Simulation summary

## SnGe3 (space group Cm)
DFT-LDA results
mean density of states in a window of roughly ±0.4 eV centred on EF: 0.093 states/eV per atom

## Au3Pd (space group Fmmm)
r2SCAN meta-GGA results
mean density of states in a window of roughly ±0.4 eV centred on EF: 0.299 states/eV per atom
highest phonon frequency at q = 0 for the cell used in the calculation: 165.4 cm-1

## ZrTi3P2Se4 (space group Pm)
rVV10 results
mean density of states in a window of roughly ±0.4 eV centred on EF: 0.423 states/eV per atom
Hill-averaged shear modulus GH: 30.11 GPa
Hill-averaged Young's modulus: 75.88 GPa
highest phonon frequency at q = 0 for the cell used in the calculation: 373.7 cm-1
ΔE_mix vs. R-3m Ti2PSe2 and R-3m Zr2PSe2: 15.01 meV atom⁻¹
isotropic Poisson ratio (VRH): 0.260

## TiNb2Ir9 (space group P-3m1)
DFT-LDA results
mean density of states in a window of roughly ±0.4 eV centred on EF: 0.483 states/eV per atom
ΔE_mix vs. Pm-3m TiIr3 and Pm-3m NbIr3: -9.621 meV atom⁻¹

## Cu10InSn (space group C2/m)
HSE12s results
mean density of states in a window of roughly ±0.4 eV centred on EF: 0.210 states/eV per atom

## Ta2Mo3Ni (space group R-3m)
DFT-LDA results
mean density of states in a window of roughly ±0.4 eV centred on EF: 1.090 states/eV per atom

## AuAgInSn3 (space group Pmm2)
HISS results
mean density of states in a window of roughly ±0.4 eV centred on EF: 0.335 states/eV per atom
ΔE_mix vs. P4/mmm AuAgIn4 and P4/mmm AuAgSn4: -3.619 meV atom⁻¹

## Sr2CdAgIn2 (space group Cm)
vdW-DF-cx results
mean density of states in a window of roughly ±0.4 eV centred on EF: 0.462 states/eV per atom
ΔE_mix vs. Imm2 SrAgIn and Imm2 SrCdIn: -4.114 meV atom⁻¹